DFT results

[r2SCAN meta-GGA] Lu6N5 (No. 12): enthalpy of formation = -1.86 eV per atom
[r2SCAN meta-GGA] beta-iron monoboride (No. 62), (211)-oriented surface: surface energy σ = 2.41 J/m^2